Formula  System  Theory  Remark  Result
Os-substituted 2H-MoTe2 (P63/mmc, 4.17% of Mo replaced, N_Os = 5.4×10²⁰ cm⁻³)  bulk layered crystal, periodic array of neutral dopants, at the undoped r2SCAN+rVV10 lattice, site symmetry mm2, no spin-orbit coupling  TASK on r²SCAN+rVV10 geometries  not checked against measurements  shift on doping of the fourth-lowest level into which the conduction band edge splits 0.127 eV; spectral weight of the 4th-lowest sublevel of the split conduction band minimum 24 %
2H-MoSe2 (P63/mmc) with Ru on 4.17% of the Mo sites (6.7×10²⁰ cm⁻³)  bulk layered crystal, periodic array of neutral dopants, at the undoped r2SCAN+rVV10 lattice, site symmetry mm2, no spin-orbit coupling  LAK on r²SCAN+rVV10 geometries  not checked against measurements; another form is close in energy, and other methods may prefer it  shift on doping of the fourth-lowest level into which the conduction band edge splits 0.076 eV; spectral weight of the 4th-lowest sublevel of the split conduction band minimum 8 %; shift on doping of the fifth-lowest level into which the conduction band edge splits 0.245 eV; spectral weight of the fifth-lowest level into which the conduction band edge splits 9 %